Simulation summary

Calculations on Y3PdZn3Ge2 in #189 with DFT-r2SCAN yield an Y 4d PDOS at EF (states/eV/Y atom) of 0.63, a Pd 4d PDOS at EF (states/eV/Pd atom) of 0.097, a Zn 3d PDOS at EF (states/eV/Zn atom) of 0.009, a Ge 4s PDOS at EF (states/eV/Ge atom) of 0.006 and a Ge 4p PDOS at EF (states/eV/Ge atom) of 0.17.